When the (001) surface of Pt2Cu5 (C2/c) (10.2 Å film) is calculated with DFT (PBEsol), the specific surface energy is 2.22 J/m^2.
When a neutral palladium vacancy defect in Ni₄PdPt (F4̄3m) (supercell of 24 atoms) is calculated with DFT (PBEsol), the average DOS within approximately ±0.4 eV of the Fermi level is 1.722 states/eV per atom, the electron spin polarization in an energy window around EF is -52.31 %, the total spin magnetic moment of the cell is 12.06 μ_B and the max. atomic spin moment ms is 0.695 μ_B.
When a (100)-cut slab of Ga₂V₃ (about 10 Å thick, with zinc in place of the outermost gallium) is calculated with DFT (PBEsol), the average nearest-neighbor distance ⟨dNN⟩ is 2.465 Å, the thickness between the outermost atoms is 8.919 Å and the distance from a substituted site to the nearest host atom in the film is 2.499 Å.
When Ir2Pt (I4/mmm) is calculated with r²SCAN+SOC, the average volume per atom is 14.6 A^3/atom.